Computed values

We ran rev-vdW-DF2 on WMoO6 (space group Pm) (+3.6% biaxial strain in the (001) plane, other dimensions held) (remark: doubtful) and found that its orientationally averaged effective hole mass (harmonic average) is 2.360 m_e. When Al3As2Sb (space group I-4m2) is calculated with PBE, the orientationally averaged effective hole mass (harmonic average) is 0.198 m_e, the VRH shear modulus G is 35.28 GPa, the VRH Young's modulus is 88.58 GPa, the c11 is 114.3 GPa and the c12 is 23.38 GPa. When InGa2AlAs4 (space group Cm) (+1.5% uniaxial strain along [001]) is calculated with PBE, the orientationally averaged effective hole mass (harmonic average) is 0.094 m_e. We ran GLLB-SC on PbZrO2Se (space group P4/mmm) (under 2.5 GPa pressure) and found that its orientationally averaged effective hole mass (harmonic average) is 0.189 m_e. We ran r²SCAN on Ga3AsP2O12 (space group C2) (+0.8% biaxial strain parallel to (001)) (remark: doubtful) and found that its orientationally averaged effective hole mass (harmonic average) is 3.688 m_e. When WMoS2Se2 (space group Pm) (-0.5% biaxial strain parallel to (001)) is calculated with PBE+D3(BJ), the orientationally averaged effective hole mass (harmonic average) is 0.857 m_e, the energy relative to the unstrained structure is 0.829 meV per atom and the average in-plane stress (tensile positive) is -1.295 GPa. We ran r2SCAN+D3(BJ)-ATM on Ca2H3AsO6 (space group P-62m) (remark: doubtful) and found that its orientationally averaged effective hole mass (harmonic average) is 1.317 m_e. We ran TPSS on MgCd2ZnTe4 (space group Cm) and found that its orientationally averaged effective hole mass (harmonic average) is 0.253 m_e. When Ba2ZrTiO6 (space group P4/mmm) (+2% uniaxial strain along [001]) is calculated with PBEsol (remark: doubtful), the orientationally averaged effective hole mass (harmonic average) is 1.266 m_e. We ran PBE on Y2ScInN4 (space group P2/m) (-1.6% biaxial strain parallel to (001)) and found that its orientationally averaged effective hole mass (harmonic average) is 0.452 m_e. When Rb4CdAsP (space group R3m) is calculated with r²SCAN, the orientationally averaged effective hole mass (harmonic average) is 2.122 m_e. When TiSiC2 (space group P6_3mc) (shear strain of +2.25% between the [1-100] and [0001] directions) is calculated with PBEsol, the orientationally averaged effective hole mass (harmonic average) is 0.572 m_e.